## Sr3Al2As4 [Pnnm]
r2SCAN+rVV10 shifted to the HSE06 gap results
computed blueshift of the absorption onset from the bandgap: 0.37 eV
E_onset (direct absorption, α = 10/μm): 2.98 eV
direct absorption coefficient at 589 nm: 3.4 per μm
limiting efficiency of a 0.5-micrometre-thick solar cell based on the direct absorption spectrum: 24.2 %

## TlGeAsO₄ [No. 11]
r2SCAN+rVV10 results
distance to the convex hull: 99 meV per atom
cohesive energy (E_coh): 4.37 eV per atom
crystallographic density Dx: 5.55 g/cm3
ΔHf (incl. SOC): -1.359 eV per atom

## ZrHf₂B₆ [No. 191]
r2SCAN results
reflectivity at 450 nm: 51 %
reflectivity at 550 nm: 51 %
reflectivity at 633 nm: 53 %
reflectivity at 650 nm: 54 %

## PtTiZr [No. 74]
r2SCAN results
compression modulus: 170 GPa

## GaZnIr₂Sr₂ [No. 72]
r2SCAN results
unscreened Drude plasma energy: 3.35 eV
minimum principal-axis bare plasma energy ħω_p,min: 1.49 eV
energy of the lowest plasmon mode: 5.96 eV
plasmonic quality factor −ε1/ε2 at 633 nm: 0.07
opaque-surface solar absorptance α_sol: 42 %
T_vis of a 10 nm film: 24 %

## La₆Sb₃As₂Se [No. 12]
r2SCAN+rVV10 results
ρλ product along the least favorable axis: 50.6 ×10⁻¹⁶ Ω m²

## Fe3Co4Al [P4/mmm]
r2SCAN results
normalized volume derivative of the magnetic moment, (V/M)(dM/dV): 0.30
bulk modulus B: 204 GPa

## Sn₃In₄AgBa₂ [No. 115]
r2SCAN results
Im ε_inter at ħω = 3 eV: 14
Im ε_inter at ħω = 5 eV: 4.4

## PdNi₂Ti₂ [No. 127]
r2SCAN results
CIELAB lightness L*: 77
CIELAB a*: 0.00
CIELAB yellow-blue coordinate b*: -5
colour coordinate C* (CIELAB): 5

## MgFeVP₄O₁₄ [No. 1]
r2SCAN+U results
first-neighbor distance r(P–O): 1.49 Å
first-neighbor distance r(Fe–O): 1.89 Å
first-neighbor distance r(V–O): 1.94 Å
first-neighbor distance r(Mg–O): 1.97 Å

## C30H28N4 [P-1]
r2SCAN+rVV10 results
average Bader volume per C atom: 9.7 Å3
average Bader volume per H atom: 6.8 Å3
average Bader volume per N atom: 16.6 Å3

## MoTmO₄Br [No. 2]
r2SCAN shifted to the HSE06 gap results
remark: 4f levels left out
E_onset (direct absorption, α = 1/μm): 3.83 eV
computed blueshift of the absorption onset from the bandgap: 0.86 eV
E_onset (direct absorption, α = 10/μm): 4.32 eV
direct absorption coefficient at 589 nm: 0.00 per μm
limiting efficiency of a 0.5-micrometre-thick solar cell based on the direct absorption spectrum: 0.5 %